First-principles data

compound  space group  theory  result  expt.
CGe2  I41/amd, no. 141  r2SCAN  total magnetic moment per atom 0.00 μB per atom  -
I2InLi3Te2  R-3m, no. 166  HSE06  computed minimum direct energy gap 1.22 eV  -
PbBr2  P-62m  r²SCAN+rVV10  mass per unit volume 6.99 g/cm^3; energy relative to competing phases 27 meV/atom; cohesive energy 3.05 eV/atom  PbBr2 (Pnma): density = 6.66 g/cm³ (298 K), cohesive energy = 2.42 eV per atom (heats of formation)
Ba2O6TaTl  Fm-3m, no. 225  r2SCAN  electron density-of-states effective mass 0.74 m_0; minimum directional electron effective mass 0.36 m_0; effective electron mass m_n* in the direction of largest mass 0.36 m_0; vertical energy gap from the conduction band edge to the next band up 1.89 eV; hole density-of-states effective mass 8.88 m_0; m_h* along the lightest direction 0.77 m_0  -